Calculations on Sr2Pd12Sb7 (P-3) with r2SCAN meta-GGA yield a heat of formation of -0.62 eV/atom.
With r2SCAN meta-GGA, we obtain for RbBe4(BO3)3 (Pnma) a heat of formation of -2.77 eV/atom.
Calculations on SrAu2Al4 (Pnma) with r2SCAN meta-GGA yield a heat of formation of -0.56 eV/atom.
With r2SCAN meta-GGA, we obtain for Ni3Cu (I4/mmm) a heat of formation of 0.05 eV/atom.
With r2SCAN meta-GGA, we obtain for ThNiAl (P-62m) a heat of formation of -0.60 eV/atom.
Calculations on Ir2TaAl (P4/mmm) with r2SCAN meta-GGA yield a heat of formation of -0.90 eV/atom.
Calculations on Cs3Zn(NO3)I4 (Pnma) with r2SCAN+rVV10 yield a heat of formation of -1.27 eV/atom.
Calculations on ZrNbAu (P4/nmm) with r2SCAN meta-GGA yield a heat of formation of -0.37 eV/atom.